Crystal & Case & Functional & Remark & Standard half-cell reduction potential versus SHE [V] \\
\hline
aqueous half-reaction [Cu(NH3)3(H2O)2]²⁺ + e⁻ ⇌ [Cu(NH3)3]⁺ + 2 H2O & - & PBE0-D3(BJ)/SMD//B3LYP-D4 with no outer waters and a literature proton hydration energy & the same calculation in ωB97M-V/SMD missed its lab check; the method's mean absolute error on like measurements is 0.38 V & 0.31 \\
aqueous half-reaction [SbOCl2(OH)3]²⁻ + 2 H⁺ + 2 e⁻ ⇌ [SbCl2(OH)3]²⁻ + H2O & - & r2SCAN-D4/SMD//B3LYP-D4 with no outer waters & the same calculation in ωB97M-V/SMD missed its lab check; the method's mean absolute error on like measurements is 0.26 V & 0.81 \\
aqueous half-reaction [Pt(OH)6]²⁻ + 2 H⁺ + 2 e⁻ ⇌ [Pt(OH)4]²⁻ + 2 H2O & - & PBE0-D3(BJ)/SMD//B3LYP-D4 with 12 explicit outer waters & the method's mean absolute error on like measurements is 0.19 V & 0.77 \\
1e⁻/1H⁺ reduction of [VOCl(H₂O)₄]⁺(aq) to [VCl(OH)(H₂O)₄]⁺(aq) & - & PBE0-D3(BJ)/SMD//B3LYP-D4 with 12 explicit outer waters & the method's mean absolute error on like measurements is 0.19 V & 0.70 \\
the aqueous half-reaction [MoO(OH)(H2O)4]²⁺ + H⁺ + e⁻ ⇌ [MoO(H2O)5]²⁺ & - & ωB97M-V/C-PCM//B3LYP-D4 with no outer waters & the same calculation in ωB97M-V/SMD missed its lab check & 0.61 \\
aqueous half-reaction [RuO3(OH)(H2O)] + H⁺ + e⁻ ⇌ [RuO(OH)4] & - & r2SCAN-D4/SMD//B3LYP-D4 with no outer waters & the same calculation in ωB97M-V/SMD missed its lab check; the method's mean absolute error on like measurements is 0.26 V & 1.35 \\
aqueous half-reaction [Ti(OH)4(H2O)2] + e⁻ ⇌ [Ti(OH)4(H2O)2]⁻ & - & r2SCAN-D4/SMD//B3LYP-D4 with 12 explicit outer waters & the method's mean absolute error on like measurements is 0.30 V & -1.21 \\
aqueous half-reaction [Co(C2H4NO2)(H2O)4]²⁺ + e⁻ ⇌ [Co(C2H4NO2)(H2O)4]⁺ & ligand, in any protonation state: glycinate & PBE0-D3(BJ)/SMD//B3LYP-D4 with no outer waters and a literature proton hydration energy & the same calculation in ωB97M-V/SMD missed its lab check; the method's mean absolute error on like measurements is 0.38 V & 1.85 \\
aqueous half-reaction [Fe(NH3)6]³⁺ + e⁻ ⇌ [Fe(NH3)6]²⁺ & - & r2SCAN-D4/SMD//B3LYP-D4 with 12 explicit outer waters & the method's mean absolute error on like measurements is 0.30 V & 0.24 \\
aqueous half-reaction [Au(OH)3(H2O)] + 2 H⁺ + 2 e⁻ ⇌ [Au(OH)(H2O)] + 2 H2O & - & ωB97M-V/SMD//B3LYP-D4 with 12 explicit outer waters & the method's mean absolute error on like measurements is 0.19 V & 1.25 \\
aqueous half-reaction [MoOF2(OH)2]⁻ + H2O + e⁻ ⇌ [MoF2(OH)4]²⁻ & - & ωB97M-V/C-PCM//B3LYP-D4 with no outer waters and a literature proton hydration energy & the same calculation in ωB97M-V/SMD missed its lab check & -1.25 \\
aqueous half-reaction [Cu(H2PO4)(H2O)4]⁺ + e⁻ ⇌ [Cu(H2PO4)(H2O)2] + 2 H2O & ligand, in any protonation state: phosphate & ωB97M-V/SMD//B3LYP-D4 with 12 explicit outer waters & the method's mean absolute error on like measurements is 0.19 V & 0.20 \\
aqueous half-reaction [SnCl3(OH)(H2O)2] + 2 e⁻ ⇌ [SnCl3(OH)]²⁻ + 2 H2O & - & PBE0-D3(BJ)/SMD//B3LYP-D4 with 12 explicit outer waters & the method's mean absolute error on like measurements is 0.19 V; a species often fell apart among outer waters & 0.04 \\
aqueous half-reaction [MnF3(H2O)3] + e⁻ ⇌ [MnF3(H2O)3]⁻ & - & r2SCAN-D4/SMD//B3LYP-D4 with no outer waters and a literature proton hydration energy & the same calculation in ωB97M-V/SMD missed its lab check; the method's mean absolute error on like measurements is 0.26 V & -0.41 \\
aqueous half-reaction [Pt(OH)4(H2O)2] + 2 H⁺ + 2 e⁻ ⇌ [Pt(OH)2(H2O)2] + 2 H2O & - & PBE0-D3(BJ)/SMD//B3LYP-D4 with no outer waters & the same calculation in ωB97M-V/SMD missed its lab check; the method's mean absolute error on like measurements is 0.38 V & 1.01 \\
aqueous half-reaction [VO(OH)3] + H2O + H⁺ + e⁻ ⇌ [VO(OH)2(H2O)2] & - & PBE0-D3(BJ)/SMD//B3LYP-D4 with no outer waters & the same calculation in ωB97M-V/SMD missed its lab check; the method's mean absolute error on like measurements is 0.38 V & 0.32 \\
half-reaction [Fe(C₂O₄)(H₂O)₄]⁺(aq) + e⁻ → [Fe(C₂O₄)(H₂O)₄](aq) & ligand, in any protonation state: oxalate & PBE0-D3(BJ)/SMD//B3LYP-D4 with no outer waters and a literature proton hydration energy & the same calculation in ωB97M-V/SMD missed its lab check; the method's mean absolute error on like measurements is 0.38 V & 0.88 \\
the aqueous half-reaction [TiCl(H2O)5]³⁺ + e⁻ ⇌ [TiCl(H2O)5]²⁺ & - & ωB97M-V/C-PCM//B3LYP-D4 with no outer waters and a literature proton hydration energy & the same calculation in ωB97M-V/SMD missed its lab check & 2.69 \\
the aqueous half-reaction [Fe(NH3)(H2O)5]³⁺ + e⁻ ⇌ [Fe(NH3)(H2O)5]²⁺ & - & PBE0-D3(BJ)/SMD//B3LYP-D4 with no outer waters and a literature proton hydration energy & the same calculation in ωB97M-V/SMD missed its lab check; the method's mean absolute error on like measurements is 0.38 V & 1.51 \\
aqueous half-reaction [VO2Cl(H2O)3] + H⁺ + e⁻ ⇌ [VOCl(OH)(H2O)2] + H2O & - & LC-ωPBE-D3(BJ)/SMD//B3LYP-D4 with no outer waters & the same calculation in ωB97M-V/SMD missed its lab check; the method's mean absolute error on like measurements is 0.44 V & 1.21 \\
the aqueous half-reaction [V(OH)2(H2O)4]⁺ + H⁺ + e⁻ ⇌ [V(OH)(H2O)5]⁺ & - & LC-ωPBE-D3(BJ)/SMD//B3LYP-D4 with no outer waters & the same calculation in ωB97M-V/SMD missed its lab check; the method's mean absolute error on like measurements is 0.44 V & -0.25 \\
aqueous half-reaction [RuF(OH)4(H2O)]⁻ + e⁻ ⇌ [RuF(OH)4(H2O)]²⁻ & - & PBE0-D3(BJ)/SMD//B3LYP-D4 with 12 explicit outer waters & the method's mean absolute error on like measurements is 0.19 V; a structure keeps a stray imaginary mode & -0.10 \\
aqueous half-reaction [RuF2(OH)3(H2O)]⁻ + H⁺ + e⁻ ⇌ [RuF2(OH)2(H2O)2]⁻ & - & ωB97M-V/SMD//B3LYP-D4 with no outer waters & this method missed its lab check; the method's mean absolute error on like measurements is 0.49 V & 0.48 \\
aqueous half-reaction [VOCl2(H2O)3] + H⁺ + e⁻ ⇌ [VCl2(OH)(H2O)3] & - & ωB97M-V/C-PCM//B3LYP-D4 with no outer waters & the same calculation in ωB97M-V/SMD missed its lab check & 0.52 \\